compound & symmetry & case & functional & remark & result \\
\hline
MoReS₄ & #11 & pressure: 4 GPa & rev-vdW-DF2 & - & D(E) averaged from about 0.4 eV below to about 0.4 eV above E_F 0.299 states/eV per atom \\
Ni₁₂AlP₃ & #123 & biaxially strained by -1.6% in the (100) plane & DFT-r2SCAN & - & D(E) averaged from about 0.4 eV below to about 0.4 eV above E_F 0.714 states/eV per atom; strain-induced change in total energy 5.445 meV atom⁻¹; average in-plane normal stress (+ tensile, − compressive) -5.337 GPa \\
Hf4Cr3C2N5 & R3m & - & DFT-r2SCAN & - & D(E) averaged from about 0.4 eV below to about 0.4 eV above E_F 0.316 states/eV per atom; electron spin polarization in an energy window around E_F 29.55 %; max. atomic spin moment m_s 2.859 μB \\
Au2InSb & P-1 & - & TM & - & D(E) averaged from about 0.4 eV below to about 0.4 eV above E_F 0.410 states/eV per atom \\
Hf₄SnSe₅Te₅ & #156 & - & DFT-HSE06 & - & D(E) averaged from about 0.4 eV below to about 0.4 eV above E_F 0.118 states/eV per atom \\
Mg₄Pd₃Cu & #65 & - & HSE12s & - & D(E) averaged from about 0.4 eV below to about 0.4 eV above E_F 0.295 states/eV per atom \\
TiGe₃S₄Se₄ & #156 & pressure: 1 GPa & r²SCAN+D3(BJ) & - & D(E) averaged from about 0.4 eV below to about 0.4 eV above E_F 0.176 states/eV per atom \\
La₃Te₄ & #220 & uniaxially strained by +2% along [110], zero transverse strain & DFT-HSE06 & doubtful: the result may owe much to the strain of another method's geometry & D(E) averaged from about 0.4 eV below to about 0.4 eV above E_F 0.625 states/eV per atom \\
Pd10Au2SeS & I4/mmm & -1% uniaxial strain along [001] & vdW-DF2 & - & D(E) averaged from about 0.4 eV below to about 0.4 eV above E_F 0.640 states/eV per atom \\
Sc₆Zr₃SO₂ & #12 & - & DFT-r2SCAN & - & D(E) averaged from about 0.4 eV below to about 0.4 eV above E_F 0.863 states/eV per atom \\
WHfS2Te2 & P-3m1 & -0.5% biaxial strain in the (0001) plane & EV93 & - & D(E) averaged from about 0.4 eV below to about 0.4 eV above E_F 0.452 states/eV per atom \\
TaMoFe4 & P-3m1 & - & DFT-PBEsol & doubtful & D(E) averaged from about 0.4 eV below to about 0.4 eV above E_F 1.290 states/eV per atom; electron spin polarization in an energy window around E_F 3.80 %; max. atomic spin moment m_s 1.072 μB \\
MnFe3 & Fm-3m & - & DFT-HSE06 & - & D(E) averaged from about 0.4 eV below to about 0.4 eV above E_F 0.492 states/eV per atom; electron spin polarization in an energy window around E_F -62.68 %; max. atomic spin moment m_s 3.545 μB \\
FeCuSi & #63 & - & DFT-HSE06 & - & D(E) averaged from about 0.4 eV below to about 0.4 eV above E_F 0.243 states/eV per atom; max. atomic spin moment m_s 2.878 μB \\
GeP2 & Pa-3 & - & TASK & - & D(E) averaged from about 0.4 eV below to about 0.4 eV above E_F 0.187 states/eV per atom \\
niobium diselenide (NbSe₂) & #194 & biaxially strained by -2% in the (0001) plane & rev-vdW-DF2 & - & D(E) averaged from about 0.4 eV below to about 0.4 eV above E_F 0.599 states/eV per atom; strain-induced change in total energy 10.23 meV atom⁻¹; average in-plane normal stress (+ tensile, − compressive) -3.873 GPa \\
MnPdSb4 & P2/m & spins up-down-up-down & WC & - & D(E) averaged from about 0.4 eV below to about 0.4 eV above E_F 0.498 states/eV per atom; max. atomic spin moment m_s 1.510 μB \\
CoAg₇ & #139 & - & vdW-DF2 & - & D(E) averaged from about 0.4 eV below to about 0.4 eV above E_F 0.480 states/eV per atom; max. atomic spin moment m_s 1.604 μB \\
C₁₄H₈CuP₆O₂ & #2 & pressure: 3 GPa & BEEF-vdW & - & D(E) averaged from about 0.4 eV below to about 0.4 eV above E_F 0.102 states/eV per atom \\
CaMgY₂O₈ & #8 & - & DFT-PBEsol & - & D(E) averaged from about 0.4 eV below to about 0.4 eV above E_F 0.742 states/eV per atom \\
Y₅Zn₃ & #193 & - & DFT (LDA) & - & D(E) averaged from about 0.4 eV below to about 0.4 eV above E_F 1.446 states/eV per atom \\
Ba₄W₂SO₇ & #12 & - & r²SCAN+rVV10 & - & D(E) averaged from about 0.4 eV below to about 0.4 eV above E_F 0.315 states/eV per atom \\
La₅Cd₂Sn & #140 & biaxially strained by -3.6% in the (001) plane & DFT-HSE06 & - & D(E) averaged from about 0.4 eV below to about 0.4 eV above E_F 1.085 states/eV per atom; strain-induced change in total energy 13.08 meV atom⁻¹; average in-plane normal stress (+ tensile, − compressive) -1.006 GPa \\
RhCoPtAl & #47 & ferromagnetic alignment & DFT-PBEsol & - & D(E) averaged from about 0.4 eV below to about 0.4 eV above E_F 1.245 states/eV per atom; electron spin polarization in an energy window around E_F -25.75 % \\